Calculated properties

Within PBEsol+DMFT, Hf6NiGa2 (space group P-62m) is found to have a calculated energy band gap of 0.00 eV. NbMo5Ir2 (space group P-4m2) was studied in r2SCAN meta-GGA, where its mass per unit volume equals 12.70 g/cc, its ⟨dNN⟩ equals 2.569 Å, its lattice parameter a equals 4.999 Å, its cell length c equals 5.007 Å and its mean distance between the niobium site and the 14 closest atoms equals 2.910 Å.